Calculated properties

1. Zn2Cd3S4Se (No. 160): revPBE+D3(BJ) hole mass (harmonic mean over directions) 0.393 m_e, shear modulus (Hill average) 17.50 GPa, Young's modulus (Hill average) 48.00 GPa, elastic constant C11 88.14 GPa, elastic constant C12 46.54 GPa
2. intermetallic NaLiBa2Bi2 (No. 189): GGA-PBE hole mass (harmonic mean over directions) 0.137 m_e
3. Na3Co3GeO8 (P2/m): PBEsol+U hole mass (harmonic mean over directions) 3.129 m_e
4. MoWS2Se2 (No. 187): r²SCAN hole mass (harmonic mean over directions) 0.718 m_e
5. La2YAlO6 (C2/m): r²SCAN hole mass (harmonic mean over directions) 1.360 m_e
6. Pb8S3Se5 (No. 6), -0.8% biaxial strain parallel to (001): optB88-vdW (remark: doubtful) hole mass (harmonic mean over directions) 0.123 m_e
7. LaGeNO2 (I212121): SCAN hole mass (harmonic mean over directions) 1.250 m_e
8. titanium tin oxide (TiSn3O6) (No. 123), cell parameters taken from TiPb3O6: RPBE hole mass (harmonic mean over directions) 0.434 m_e
9. sodium chromium selenide (NaCrSe2) (No. 12), pressurized to 2 GPa: mBJ (remark: not the ground state) hole mass (harmonic mean over directions) 0.521 m_e, largest spin moment on one atom 2.749 μB; vs measured: NaCrSe2 (R-3m) at ambient pressure: ordered moment 2.36 μB (for Cr, powder neutron diffraction)
10. MgBaC2O6 (No. 166), under biaxial strain of +2.25% in the (10-10) plane, other dimensions fixed: r²SCAN hole mass (harmonic mean over directions) 1.943 m_e
11. Al3InP2As2 (No. 25): mBJ hole mass (harmonic mean over directions) 0.350 m_e
12. Ga4Se3S (Cm): r²SCAN+rVV10 hole mass (harmonic mean over directions) 0.353 m_e
13. indium scandium aluminum nitride (InScAl2N4) (No. 156), +1% biaxial strain parallel to (10-10): rVV10 hole mass (harmonic mean over directions) 0.788 m_e, energy relative to the unstrained cell 2.254 meV/atom, mean in-plane stress, positive in tension 2.749 GPa
14. PbGe2SiS5 (Cm): GLLB-SC (remark: doubtful) hole mass (harmonic mean over directions) 0.607 m_e
15. Pb3ZrTi2O9 (Pm): GGA-PBE (remark: doubtful) hole mass (harmonic mean over directions) 0.563 m_e
16. Y2InGaO6 (R3), at 8 GPa: LAK (remark: doubtful) hole mass (harmonic mean over directions) 2.795 m_e